According to PET-OMAD-S (machine-learned potential), Inᵢ⁰ in As1 Ga1 In1 P1 [R3m] (28-atom cell, chemical potentials of the pure elements) has a formation energy of 1.99 eV.
At the MACE-MPA-0 (machine-learned potential) level, W_Se⁰ in a sheet of Se1 Te1 W1 (36-atom cell, chemical potentials of the pure elements) shows a formation energy of 4.29 eV.
According to MACE-MPA-0+D3(BJ) (machine-learned potential), Seᵢ⁰ in Hf1 S1 Se7 Zr3 [P3m1] (36-atom cell, chemical potentials of the pure elements) has a formation energy of 1.07 eV.
According to PW91, a neutral O vacancy (site 6 of 8) in Be2Al3GaO8 [Pm] (42-atom cell, from the pure elements) (remark: doubtful: it includes the strain energy of another functional's geometry) has a formation energy of 6.70 eV.
At the PBEsol level, a neutral O vacancy (site 4 of 4) in VNb2TaO8 [Cmm2] (24-atom cell, from the pure elements) shows a formation energy of 5.92 eV.
At the PBE level, Vac_O⁰ (site 4 of 5) in Al1 O6 Pb2 Ta1 [Pmm2] (40-atom cell, chemical potentials of the pure elements) (remark: doubtful: it includes the strain energy of another functional's geometry) shows a formation energy of 5.58 eV.
According to PBE+D3(BJ), Hᵢ⁰ in Au2 La1 [Imma] (supercell size: 24 atoms, chemical potential limit: La-rich) (remark: doubtful: it includes the strain energy of another functional's geometry) has a formation energy of 0.05 eV.
According to LDA, a neutral Ga vacancy (site 3 of 4) in Ga4Al3As7 [R3m] (56-atom cell, from the pure elements) (remark: doubtful: it includes the strain energy of another functional's geometry) has a formation energy of 3.43 eV.
At the PBEsol level, a neutral Hf vacancy in HfTiSi4 [P21/m] (24-atom cell, from the pure elements) shows a formation energy of 3.38 eV.
At the PET-OMat-S (machine-learned potential) level, Fe_Hf⁰ in C15 HfFe₂ (supercell size: 24 atoms, chemical potential limit: Hf-rich) shows a formation energy of 1.60 eV.
According to PET-OMat-S (machine-learned potential), As_Ga⁰ (next to 2 As and 2 P) in As3 Ga3 In2 P2 [Cm] (30-atom cell, chemical potentials of the pure elements) has a formation energy of 1.92 eV.
According to PET-OMat-S (machine-learned potential), Mo_V⁰ in Mo3 N4 V1 [P-3m1] (32-atom cell, chemical potentials of the pure elements) has a formation energy of 1.42 eV.
According to SevenNet-l3i5 (machine-learned potential), Snᵢ⁰ in Cd1 Pt2 Sn1 [P-6m2] (32-atom cell, chemical potentials of the pure elements) has a formation energy of 0.11 eV.
According to PET-OMat-S (machine-learned potential), Vac_Ge⁰ (10-fold site) in Ge3 Nb5 [Fmmm] (supercell size: 32 atoms, chemical potential limit: Nb-rich) has a formation energy of 2.62 eV.
At the MACE-MPA-0+D3(BJ) (machine-learned potential) level, Nbᵢ⁰ in Nb1 O5 Ta1 [P2₁/m] (28-atom cell, chemical potentials of the pure elements) shows a formation energy of 1.19 eV.
At the r²SCAN level, Ga_P⁰ (site 2 of 4) in Al3 Ga1 P4 [P1] (32-atom cell, chemical potentials of the pure elements) shows a formation energy of 3.70 eV.